DFT results

Compound	Symmetry	Case	Functional	Remark	Result
CHOH adsorbed on Si-terminated Mo5Si3(110)	-	-	optB88-vdW//rev-vdW-DF2	the same calculation in rev-vdW-DF2 missed its lab check	E_f [CH4(g)/H2O(g)/H2(g) reference] 1.39 eV
gaseous NHCl	-	name: chlorohydridonitrogen	B2GP-PLYP-D3(BJ)//ωB97X-D3(BJ)	not checked against measurements; a ground state's spin is unsure	adiabatic ionization energy 10.42 eV
SiH3Cl adsorbed on Co/Si-terminated CoSi(100)	-	-	detailed balance with unit sticking on RPBE//rev-vdW-DF2	the same calculation in rev-vdW-DF2 missed its lab check on binding energies	log10 k_des(200 °C) in s⁻¹ 9.3; log10 k_des(300 °C) in s⁻¹ 10.5; log10 k_des(400 °C) in s⁻¹ 11.4
YPdGa2	Cmcm	r2SCAN structure, axes a < c < b	r²SCAN	-	average carrier speed at the Fermi level 6.31 ×10⁵ m/s
bare Co(0001)	-	reaction Hf(NMe2)4 → C8H23HfN4* + H* (by C-H scission; Hf(NMe2)4 = tetrakis(dimethylamido)hafnium) at a full inhibitor layer of 3-hexyne (bound by hexyne → C6H9* + ½ H2; 3.4 per nm²), 1.47 nm² cell	r²SCAN+rVV10	not checked against measurements; a product has no bond to the surface, and might desorb	reaction energy before product desorption, relative to the separated reactants 0.34 eV
freestanding Hf0.5Zr0.5O2 membrane with (100) faces and 8 cation layers, derived from the tetragonal P42/nmc polymorph	-	-3% equibiaxial strain, adsorbate-free, plane-by-plane Hf/Zr alternation, hkl relative to a 3.6 × 3.6 × 5.2 Å cell	r²SCAN+rVV10	not checked against measurements; the film left that phase as it relaxed, and what it became depends on the search	surface excess energy per unit area, averaged over both sides and referenced to the equally strained crystal 1.660 J/m2; ΔE vs. unstrained bulk m-phase (P21/c) 575.4 meV per cation; vacuum-level difference ΔE_vac between the two sides (absolute value) 0.19 eV
aqueous equilibrium [Ce(H2O)9]⁴⁺ + C2O4²⁻ ⇌ [Ce(C2O4)(H2O)6]²⁺ + 3 H2O	-	ligand, in any protonation state: oxalate	ωB97M-V/SMD//B3LYP-D4 with no outer waters	this method missed its lab check; the method's mean absolute error on like measurements is 8.1 log units	base-10 logarithm of the binding constant K at 25 °C 26.8; standard free energy of reaction (ΔG°_r, 25 °C) -153.0 kJ/mol
amorphous oxide of In and Ga in the atomic ratio 1:5	-	O atom (of a hydroxyl; neighbours Ga at 1.83 Å (which has 4 O), Ga at 2.16 Å (4 O); H at 0.976 Å; 0.98 Å from the defect) at an O vacancy holding two H (charge +2; as one H on metal and a hydroxyl; the missing O was bonded to 3 Ga; nearest metals Ga at 2.0 Å, Ga at 2.2 Å, Ga at 2.6 Å, Ga at 3.2 Å and Ga at 3.4 Å)	LAK on r²SCAN geometries	such values missed their lab check; a learned potential made the glass; the sign means little, as η is near 1	¹⁷O NMR quadrupolar coupling parameter C_Q 6.72 MHz; asymmetry parameter of the nuclear quadrupole interaction 0.91
NO on W(110)	-	slab cell with a surface area of 1.14 nm²	rev-vdW-DF2	a forced packing, past saturation	work function for an areal density of 18.4 adsorbates per nm² 6.64 eV; mean net charge per adsorbate from Bader analysis, coverage 18.4 per nm² -0.55 e
Cu	Fm-3m	free-standing 3.1 nm thick (111) film, 15 atomic layers, with 9 N atoms/nm² adsorbed in an ordered layer on the top face	PBEsol on rescaled r²SCAN geometries	not checked against measurements	[E(slab + n N) − E(slab) − (n/2) E(N2)]/n without ZPE 1.74 eV
ZnS (zinc(II) sulfide)	P63mc	embedded four-layer slab with cubic stacking on (0001), for the pair of interfaces, repeat distance 56 Å	HSE06 on r²SCAN geometries	not checked against measurements	theoretical bandgap narrowing 0.025 eV; valence band maximum relative to that of the perfect crystal 0.000 eV; conduction band offset relative to the perfect crystal (positive upward) -0.026 eV; theoretical band gap of the perfect crystal 3.443 eV
beta-Si3N4	P63/m	Ti on Si's site next to a vacancy of N, charge -2, spin 1/2, on the N site with 3 Si at a mean 1.74 Å, about Cs symmetry, nucleus: Si with 4 N at 1.67 to 1.76 Å, 3.2 Å from the atom with the most spin, mean of 2 alike	r²SCAN on HSE06 geometries	-	net spin within the atom's Voronoi cell 0.001 electrons
CaPtSn	Pnma	r2SCAN cell and atomic positions, with c > a > b	HSE06 + Boltzmann transport with a constant mean free path	not checked against measurements	orbital MR (B ⊥ I, Bλ = 100 T nm, three-axis average) 1.7 %; orbital MR (B ⊥ I, Bλ = 1000 T nm, three-axis average) 36 %; orbital magnetoresistance with field parallel to current (average of three axes, B times mean free path = 100 T nm) 0.76 %; orbital magnetoresistance with field parallel to current (average of three axes, B times mean free path = 1000 T nm) 14 %
loss of one F atom from adsorbed PF2O to the Mo(110) surface, leaving PFO* and F*	-	-	r²SCAN+rVV10//rev-vdW-DF2	the same calculation in rev-vdW-DF2 missed its lab check	forward activation barrier from the adsorbed reactant 0.52 eV
Cl-covered Ge(111)	-	reaction GeH2(g) + Cl* → GeH2Cl* (insertion in a surface bond) at a surface Ge atom, 1.25 nm² cell	r²SCAN+rVV10	other bonds change too; the saddle may be that of another motion	ZPE shift of the forward reaction barrier, from the adsorbed state -0.03 eV; ZPE correction to the transition state energy, referenced to the separated reactants 0.11 eV
neutral H atom interacting with a neutral Nb atom in vacuum	-	unrestricted formalism, lowest electronic state obtained	scalar-relativistic r²SCAN	-	⟨S²⟩ at 0.05 Å 12; ⟨S²⟩ at 0.07 Å 12; ⟨S²⟩ at 0.1 Å 12; ⟨S²⟩ at 0.125 Å 12; ⟨S²⟩ at 0.15 Å 12; ⟨S²⟩ at 0.2 Å 12
Si(111) surface with each topmost Si atom bonded to one H atom	-	etch step (*Si)SiF3 + HF(g) + H2O(g) → *SiH + H2O(g) + SiF4(g) (HF breaking the last Si-Si back bond, with H2O as the proton's relay), A_cell = 1.15 nm²	r²SCAN+rVV10	its k-points omit Γ, so the gap may be too wide	lowest unoccupied energy level of the slab relative to vacuum after the reaction step and removal of any gaseous product -3.62 eV
TaBr5 (tantalum pentabromide)	Pnma	-	rev-vdW-DF2	-	shortest Br-Ta interatomic distance 2.431 Å
pristine Ru(0001)	-	reaction HfCp(NMe2)3 → C11H22HfN3* + H* (by C-H scission; HfCp(NMe2)3 = (cyclopentadienyl)tris(dimethylamido)hafnium) at a full inhibitor layer of hexafluoroacetylacetone (enol) (bound by Hhfac → C5HO2F6* + ½ H2; 2.5 per nm²), supercell area 1.57 nm², p_gas = 10 Pa	transition-state theory on r²SCAN+rVV10	not checked against measurements; a product has no bond to the surface, and might desorb; an unconfirmed saddle; the inhibitors move aside, over an unknown barrier; with estimated vibrations	log10(k_rev/s⁻¹) at 250 °C 3.2
3C-SiC	F-43m	B on C's site, charge -1, no free-carrier scattering, 1e20 defects/cm³	HSE06 (partly with r²SCAN force constants) + T-matrix and Boltzmann transport	the same calculation in r2SCAN missed its lab check on dopants that give free carriers; the defect's scattering is probably a little low; the change in the bonds probably reaches beyond the atoms calculated	average inverse phonon lifetime due to defects at 2 THz 0.013 ns⁻¹; average inverse phonon lifetime due to defects at 3 THz 0.066 ns⁻¹; average inverse phonon lifetime due to defects at 4 THz 0.22 ns⁻¹; average inverse phonon lifetime due to defects at 6 THz 1.4 ns⁻¹; average inverse phonon lifetime due to defects at 8 THz 8.6 ns⁻¹; average inverse phonon lifetime due to defects at 12 THz 19 ns⁻¹
alpha-quartz SiO2	P3221	As on O's site, net spin 0 μB at charge +3 and 1 μB at charge +2	r²SCAN	it has rearranged away from the named sites; an unsure charge correction; a lower state was found; such barriers missed their lab check, and real ones can be far lower	classical barrier to hole trapping by the defect in charge state +2, from configuration-coordinate curves 0.34 eV; Marcus barrier height for hole trapping at the defect with charge +2 0.29 eV
first intermediate in the aqueous cleavage of the Si-O bond of SiF3-OSO2OH (a cluster model of SiO2 in sulfuric acid) by water (helped by H3PO4)	-	3 further explicit waters, etchant at 1 mol/L, associative path; at this point: adduct	ωB97M-V/SMD//B3LYP-D4	-	Si–O(leaving group) Wiberg bond index 0.65; intrinsic atomic orbital (IAO) charge on the Si center 2.05 e; IAO charge on the leaving O -0.96 e
neutral Ni atom interacting with a neutral Au atom in vacuum	-	lowest state found, referenced to the free atoms	scalar-relativistic Hartree-Fock	not checked against measurements	energy relative to the separated atoms at R = 1.4 Å 31.24 eV; energy relative to the separated atoms at R = 1.5 Å 20.17 eV; energy relative to the separated atoms at R = 1.6 Å 12.91 eV; energy relative to the separated atoms at R = 1.8 Å 4.969 eV; energy relative to the separated atoms at R = 2 Å 1.433 eV; energy relative to the separated atoms at R = 2.2 Å -0.012 eV
δ′-Al3Li	Pm-3m	monocrystalline with (110) top facet, current flow in the plane of that facet and normal to [001], zero surface specularity	r²SCAN + a Boltzmann size-effect model	not checked against measurements; its bulk resistivity comes from a calculation that missed its lab check	resistivity at 295 K for a film thickness of 5 nm 11.6 μΩ·cm; resistivity at 295 K for a film thickness of 10 nm 8.43 μΩ·cm; resistivity at 295 K for a film thickness of 20 nm 6.55 μΩ·cm